Computed values

scalar-relativistic PBE0 gives a two-atom system of uncharged Cr and Sb in free space (lowest-energy state found, with respect to the isolated atoms) (remark: not checked against measurements) an E_int at R = 2.2 Å of -0.816 eV and an E_int at R = 2.4 Å of -1.442 eV.
a collision-limit estimate on CCSD(T)//PBE0-D3(BJ) gives the gas-phase reaction BCl2(OSiH3) → BCl2 + OSiH3 (remark: not checked against measurements) a common logarithm of an upper bound on the high-pressure-limit rate constant in s⁻¹ at 200 °C of -50.0, a common logarithm of an upper bound on the high-pressure-limit rate constant in s⁻¹ at 300 °C of -38.0 and a common logarithm of an upper bound on the high-pressure-limit rate constant in s⁻¹ at 400 °C of -29.5.
RPBE predicts that Al at the Cu(111)/Ta-terminated rock-salt TaN(111) coincidence interface (solute coverage 1 atom per 0.72 nm², 13:9 coincidence cell, 13.9° rotation, TaN strained -2.3% and -2.3%) (remark: the same calculation in r2SCAN missed its lab check; an idealized interface, with no sites tried inside the TaN; the partner has distorted; the conductor would break within itself first) has a Rice-Wang change in cleavage work per impurity atom (negative when embrittling), impurity left on the TaN side of the cleaved interface of 0.54 eV.
ωB97M-V//ωB97X-D3(BJ) gives the gas-phase dissociation GaMe2(OiPr) → GaMe2 + OiPr (remark: not checked against measurements) a bond dissociation energy at 0 K of 4.11 eV.
DFT-r2SCAN gives C on O's site next to a vacancy of O in β-Ga2O3 (C2/m) (charge +2, on the O site with 4 Ga at 1.87 to 2.08 Å and the O site with 3 Ga at 1.84 to 1.94 Å) a Bader atomic charge at a single O site (distance to defect centre: 3.5 Å) of -1.29 e, a Bader atomic charge at a single Ga site (distance to defect centre: 3.8 Å) of 1.97 e, a Bader atomic charge at a single O site (distance to defect centre: 4.0 Å) of -1.28 e and a Bader atomic charge at a single O site (distance to defect centre: 4.1 Å) of -1.29 e.
LAK on r2SCAN geometries gives an O atom (bonded to 3 In; 3.21 Å from the defect) at an O vacancy holding one H (charge -1; as H on metal; the missing O was bonded to 1 In and 3 Ga; nearest metals Ga at 2.0 Å, Ga at 2.2 Å, Ga at 2.5 Å, In at 2.5 Å and In at 2.9 Å) in non-crystalline InGaZnO4 (remark: such values missed their lab check; a learned potential made the glass; metals trap two of the electrons, and in HSE06 such forms are almost never as stable as charge +1) a ¹⁷O C_Q of 5.48 MHz.
r2SCAN+rVV10//rev-vdW-DF2 predicts that surface-bound Al(CH3) on the (0001) facet of cobalt (cell cross-section 0.85 nm^2) (remark: not checked against measurements) has an average formation energy per adsorbed species at 1.2 per square nanometre, referred to solid aluminum and the gases CH4 and H2 of -0.59 eV and an average formation energy per adsorbed species at 3.5 per square nanometre, referred to solid aluminum and the gases CH4 and H2 of -0.59 eV.
ωB97M-V//ωB97X-D3(BJ) predicts that gas-phase ligand exchange between CrO2Cl2 and AlH3 to form CrH(O)2Cl and AlH2Cl has an Eckart κ(T) for the highest transition state at T = 100 °C of 1, an Eckart κ(T) for the highest transition state at T = 200 °C of 1, an Eckart κ(T) for the highest transition state at T = 300 °C of 1 and an Eckart κ(T) for the highest transition state at T = 400 °C of 1.
DFT-r2SCAN predicts that Ti at the coincidence-site interface formed by joining Mo(110) to Ru(0001) (1.05 nm² of interface per solute atom, supercell with 15:16 surface cells, rotation angle 24.7°, in-plane strains in Ru of 3% and 0.9%) (remark: this method missed its lab check; an idealized interface, with no sites tried inside the Ru) has a solute-induced change in the work of separation per solute atom in the Rice-Wang model, solute on the Mo side after fracture (negative = embrittling) of 0.03 eV and a change in the Griffith work of interfacial separation due to the solute (solute on the Mo fracture surface) of 0.00 J m-2.
harmonic transition-state theory on optB88-vdW//rev-vdW-DF2 predicts that the loss of iodine from SiI2OC(CH3)(CHC(CH3)(O))* to form SiIOC(CH3)(CHC(CH3)(O))* and I* on the RuSi(110) facet (CsCl-type, Ru/Si-terminated) (remark: the same calculation in rev-vdW-DF2 missed its lab check on barriers) has a log10(kf/s⁻¹) at 200 °C of 10.5, a log10(kf/s⁻¹) at 300 °C of 10.7, a log10(kf/s⁻¹) at 400 °C of 10.9 and a log10(k_rev/s⁻¹) at 300 °C, per site at unit coverages of 9.5.
DFT-r2SCAN predicts that a free-standing 1.78 nm thick (10-10) film of NTa (No. 187) (14 at. layers, dissimilar faces, top Ta-term., T = 300 K, I ∥ [0001], atomic-sphere-projected) has a layer-resolved ballistic conductance fraction (layer 7 from the top, Ta plane) of 4.0 %, a layer-resolved ballistic conductance fraction (layer 8 from the top, N plane) of 0.5 %, a layer-resolved ballistic conductance fraction (layer 9 from the top, Ta plane) of 3.8 %, a layer-resolved ballistic conductance fraction (layer 10 from the top, N plane) of 1.0 %, a layer-resolved ballistic conductance fraction (layer 11 from the top, Ta plane) of 10.8 % and a layer-resolved ballistic conductance fraction (layer 12 from the top, N plane) of 0.9 %.
PBE0-D3(BJ)//ωB97X-D3(BJ) predicts that dissociative electron attachment to gas-phase CoClBr yielding CoCl⁻ + Br (remark: not checked against measurements) has a thermodynamic threshold (T = 0 K) of 2.24 eV.
ωB97M-V//r2SCAN+rVV10 gives the reaction SiH4(g) → SiH3* + H* (dissociative adsorption; SiH3 goes to the N atom and H to the Ga atom) at two top atoms that surface each other across a trough (bare Ga and bare N) on clean GaN(10-10) (1.32 nm² cell) (remark: not checked against measurements) a binding energy before reaction (negative if bound) of -0.49 eV and a reaction energy relative to the separated reactants of -1.93 eV.
r2SCAN with HSE06 band edges predicts that a substitutional H impurity at the N site in Al3N4Y (No. 8) (ordered alloy, lattice site 2a, coordination shell Al ×2, Y ×2 at avg. 1.99 Å) has a highest stable charge state of 2 e and a lowest stable charge state of 0.00 e.
BEEF-vdW on rescaled rev-vdW-DF2 geometries predicts that C in place of one Ir atom 0.6 Å below the Si-terminated IrSi(011) surface (axes b < a < c, C relaxes off the site) (remark: the same calculation in rev-vdW-DF2 missed its lab check on pure metals) has a ΔE_sub for C replacing Ir, with μ(C) = E(CH4, gas) − 2 E(H2, gas) and μ(Ir) = E(solid Ir) per atom of 4.07 eV.
DD-RSH-CAM predicts that a substitutional Mn impurity at the Zn site in wurtzite OZn (No. 186) (remark: this method missed its lab check) has a highest stable charge state of 2 e and a lowest stable charge state of 0.00 e.
DFT-r2SCAN gives the H-H pair (H_i–H_i) in low quartz (O2Si) (charge 0, C2 symmetry, local vibrational mode: the only one, mainly a stretch of H-H) a harmonic wavenumber ν̃ of 4514 cm^-1 and a harmonic wavenumber with deuterium substituted for both of the defect's hydrogen atoms of 3193 cm^-1.
harmonic transition-state theory on r2SCAN+rVV10//rev-vdW-DF2 gives the reaction CoCp(CO)2* → Co(CO)2* + (Cp)* on Si-terminated CoSi2(111) (remark: the same calculation in rev-vdW-DF2 missed its lab check on barriers; DFT didn't follow the whole path) a log10(kf/s⁻¹) at 200 °C of 5.1, a log10(kf/s⁻¹) at 300 °C of 6.5, a log10(kf/s⁻¹) at 400 °C of 7.5, a log10(k_rev/s⁻¹) at 300 °C, per site at unit coverages of -3.5 and a log10 of the reaction probability per gas-surface collision at 300 °C of 0.0.
DFT (LDA) gives Ga-substituted rutile TiO2 with interstitial hydrogen (8-f.u. supercell, 1 Ga_Ti, 1 H_i) (stress-free P1 structure, lowest-energy arrangement identified) (remark: not checked against measurements) a theoretical VBM–CBM gap of 2.18 eV.
HSE06-D3(BJ)//r2SCAN+rVV10 gives the reaction [C4H10N]H* + RuO4 → [C4H10N]ORuO2(OH)* at a full inhibitor layer of butylamine (bound by BuNH2 → C4H11N*; 1.7 per nm²) on amorphous Si3N4 with 4.3 NH2 and 4.3 NH per 100 Å² of surface (simulation cell cross-section 1.16 nm²) (remark: not checked against measurements; its edge-sharing tetrahedra may be unusually reactive; one patch of a glass that a learned potential made; the slab has a lower form) an energy of the adsorbed products relative to the separated reactants of -2.90 eV.
RPBE predicts that the hcp Ru(0001) / 3 atomic planes of Ta-terminated rock-salt TaN(111) / CsCl-type NiAl(110) junction (bottom-to-top order, 21:16:11 commensurate interface supercell (surface cells per layer), max. strain 2.9%, layer-to-layer twist of close-packed rows 11°, then 11°) (remark: the same calculation in r2SCAN missed its lab check; an idealized interface) has a W_adh between the lower Ru slab and TaN of 4.86 J m-2 and a work of adhesion, TaN and upper NiAl of 3.54 J m-2.
PBE0-D3(BJ)//ωB97X-D3(BJ) gives the gas-phase ion-pair formation e⁻ + Ru(EtCp)Me(CO) → Ru(EtCp)(CO)⁺ + CH3⁻ + e⁻ (remark: not checked against measurements) a thermodynamic threshold (T = 0 K) of 8.83 eV.
DFT-r2SCAN gives an O atom (bonded to 1 In and 3 Zn; 3.76 Å from the defect) at interstitial H (charge -1; as H on metal; nearest metals In at 1.8 Å, Zn at 1.9 Å, In at 2.5 Å, In at 2.8 Å and Zn at 2.8 Å) in amorphous In-Zn-O with In:Zn = 1:1 (remark: such values missed their lab check; a learned potential made the glass; usually not the lowest form at this charge) a ¹⁷O C_Q of -1.58 MHz and a quadrupolar asymmetry of 0.62.
r2SCAN+rVV10 gives the reaction Si-O + HF → Si-F + H-O of one molecule with one Si-O bond in B/P co-doped amorphous silica (3 B and 2 P per 14 Si, Si28B6P4O75 supercell) (one site chosen for a low-lying TS, d(Si–O) = 1.63 Å, ∠Si–O–Si = 126°, 4 O on the attacked Si, 2 Si on the leaving O) (remark: this method missed its lab check on reaction energies; the glass is a bond-switching model) a reaction free energy (25 °C, 1 bar of each gas) of 0.15 eV, a reaction free energy (400 °C, 1 bar of each gas) of 0.70 eV and a reaction free energy (900 °C, 1 bar of each gas) of 1.40 eV.